MgAgSe2O6 in C2/m, no. 12, uniaxial strain ∥ [100]: +1.2% | HSE06 | theoretical band gap 0.00 eV
ScGaAl2N4 in P3m1, no. 156, under 3 GPa | r2SCAN | theoretical band gap 3.26 eV
AgCd2InS4 in I-42m, no. 121, under 1.5 GPa | GW (G₀W₀@HSE06) | theoretical band gap 2.03 eV
Y4AsS3 in I4/mmm, no. 139 | r2SCAN+SOC | theoretical band gap 0.00 eV
alpha-As2Se3, uniaxial strain ∥ [001]: -1% | r2SCAN+D3(BJ) (remark: doubtful: the k-points may have missed a band edge, or a crossing of bands) | theoretical band gap 1.55 eV [observed: unstrained As2Se3 (P21/c): band gap 1.8 eV]
Zn2CdHgSe4 in I-42m, no. 121 | r2SCAN | theoretical band gap 0.83 eV
NaIn2I3 in Immm, -4.5% biaxial strain in the (010) plane | LDA | theoretical band gap 0.86 eV
YAl3O6 in R3, no. 146 | HISS | theoretical band gap 8.13 eV
CdTlPSe in R3m | B3PW91 | theoretical band gap 0.58 eV
Co3Al in Fm-3m, no. 225 | HSE06 | theoretical band gap 0.00 eV
PbHgTe2 in Pmn21, no. 31, under 1 GPa | HISS | theoretical band gap 0.67 eV
Fr2AsOCl4F in I4mm, -2.4% uniaxial strain along [001], other dimensions held | HSEsol | theoretical band gap 3.40 eV